When the In solute atom at the (100) surface of Cu (Fm-3m) (unreconstructed vicinal (9 -1 1) surface, steps along [011], terrace width 11.4 Å, one In atom per 7.6 Å of step length) is calculated with r²SCAN+rVV10 on rescaled PBEsol geometries (remark: not checked against measurements; the binding is too near zero to tell its sign), the step binding energy (most stable step site vs. most stable terrace site, positive if the step is favored) is 0.05 eV, the ΔE_step per unit step length (In, terrace → step) is -7 meV/Å, the log10 enrichment factor of the preferred step site over the preferred terrace site from dilute-limit Boltzmann statistics at 25 °C is 0.9, the log10 enrichment factor of the preferred step site over the preferred terrace site from dilute-limit Boltzmann statistics at 200 °C is 0.6 and the log10 enrichment factor of the preferred step site over the preferred terrace site from dilute-limit Boltzmann statistics at 400 °C is 0.4.